{"compound": "HfSi5N8", "space_group": "Pm, #6", "method": "revPBE", "remark": "doubtful: it includes the strain energy of another functional's geometry", "formation energy [eV per atom]": -0.81}
{"compound": "ordered Sn0.5Ge0.25Si0.25", "space_group": "Pm, #6", "method": "DFT-PBE", "formation energy [eV per atom]": 0.11}
{"compound": "Nb6AlSiC4", "space_group": "P-6m2, #187", "method": "r2SCAN+rVV10", "remark": "doubtful: it includes the strain energy of another functional's geometry", "formation energy [eV per atom]": -0.66}
{"compound": "CdMgSSe", "space_group": "P3m1", "method": "DFT-PBE", "formation energy [eV per atom]": -0.98}
{"compound": "TaTi3Si4", "space_group": "Pmmm", "method": "DFT-PBEsol", "formation energy [eV per atom]": -0.53}
{"compound": "Co2Ti2NiCuAl6", "space_group": "Pmm2", "method": "DFT-r2SCAN", "remark": "doubtful: it includes the strain energy of another functional's geometry", "formation energy [eV per atom]": -0.35}
{"compound": "TaNbVN3", "space_group": "P-6m2", "system": "P-6m2 order with 14% unlike pairs", "method": "revPBE", "remark": "doubtful: it includes the strain energy of another functional's geometry", "formation energy [eV per atom]": -1.17}
{"compound": "Zr3Si4C3Ge4", "space_group": "R3m", "method": "DFT (LDA)", "remark": "doubtful: it includes the strain energy of another functional's geometry", "formation energy [eV per atom]": 0.18}
{"compound": "Pb3La3TlGa2", "space_group": "P3, #143", "method": "DFT-r2SCAN", "remark": "doubtful: it includes the strain energy of another functional's geometry", "formation energy [eV per atom]": -0.55}
{"compound": "Nb2RuPt", "space_group": "P4/mmm, #123", "method": "MACE-MPA-0 (machine-learned potential)", "formation energy [eV per atom]": -0.37}
{"compound": "CoPt2Ni", "space_group": "Cmmm, #65", "method": "DFT-PBEsol", "remark": "doubtful: it includes the strain energy of another functional's geometry", "formation energy [eV per atom]": -0.06}
{"compound": "MgZn2O3", "space_group": "P63mc", "method": "DFT-PBE", "formation energy [eV per atom]": -1.85}
{"compound": "ordered ZnSe0.5Te0.5", "system": "nanosheet", "method": "r2SCAN+rVV10", "remark": "doubtful: it includes the strain energy of another functional's geometry", "formation energy [eV per atom]": -0.26}
{"compound": "MgCdAl4O8", "space_group": "F-43m, #216", "method": "DFT-PBE", "remark": "doubtful: it includes the strain energy of another functional's geometry", "formation energy [eV per atom]": -2.70}
{"compound": "WRu3O8", "space_group": "P2/m, #10", "method": "DFT (LDA)", "formation energy [eV per atom]": -1.74}
{"compound": "Ba2ZrTiO6", "space_group": "P4mm, #99", "method": "DFT (LDA)", "remark": "doubtful: it includes the strain energy of another functional's geometry", "formation energy [eV per atom]": -3.54}
{"compound": "V2S2SeTe", "system": "sheet", "method": "DFT (LDA)", "formation energy [eV per atom]": -0.76}
{"compound": "Fe2PtNi", "space_group": "Pmmm, #47", "method": "RPBE", "formation energy [eV per atom]": -0.18}
{"compound": "ScInO3", "space_group": "R32, #155", "method": "SevenNet-0 (machine-learned potential)", "formation energy [eV per atom]": -2.56}
{"compound": "K2TiAs2", "space_group": "Ibam, #72", "method": "DFT-PBEsol", "remark": "doubtful: it includes the strain energy of another functional's geometry", "formation energy [eV per atom]": -0.60}
{"compound": "ordered Sn0.25Si0.25Ge0.5", "space_group": "P-4m2, #115", "method": "DFT-PBE", "formation energy [eV per atom]": 0.08}
{"compound": "CdGa2SnO6", "space_group": "P-6m2, #187", "method": "PBEsol+D3(BJ)", "remark": "doubtful: it includes the strain energy of another functional's geometry", "formation energy [eV per atom]": -1.30}
{"compound": "FePd4", "space_group": "R-3m, #166", "method": "MACE-MPA-0 (machine-learned potential)", "formation energy [eV per atom]": -0.05}
{"compound": "Re4STe7", "space_group": "Cm", "method": "optB88-vdW", "formation energy [eV per atom]": 0.13}
{"compound": "Ru2FeV", "space_group": "Fm-3m", "method": "SevenNet-l3i5 (machine-learned potential)", "formation energy [eV per atom]": -0.13}
{"compound": "VNbC2", "space_group": "Fd-3m, #227", "method": "DFT-PBEsol", "remark": "doubtful: it includes the strain energy of another functional's geometry", "formation energy [eV per atom]": -0.54}
{"compound": "ordered Ge0.5625Si0.4375", "space_group": "Cm, #8", "method": "PET-MAD-S 1.6 (machine-learned potential)", "formation energy [eV per atom]": 0.00}
{"compound": "In3AlP2As2", "space_group": "Cm, #8", "method": "SCAN", "remark": "doubtful: it includes the strain energy of another functional's geometry", "formation energy [eV per atom]": -0.40}
{"compound": "In2LiGe", "space_group": "F-43m, #216", "method": "PET-OMAD-S (machine-learned potential)", "formation energy [eV per atom]": -0.03}
{"compound": "CSi13", "space_group": "R3", "method": "DFT (LDA)", "formation energy [eV per atom]": 0.05}
{"compound": "AlIn2GaAs2P2", "space_group": "Pmm2", "method": "DFT-r2SCAN", "remark": "doubtful: it includes the strain energy of another functional's geometry", "formation energy [eV per atom]": -0.46}
{"compound": "ordered ZnS0.5Se0.5", "space_group": "P3m1, #156", "method": "PBE+D3", "formation energy [eV per atom]": -0.78}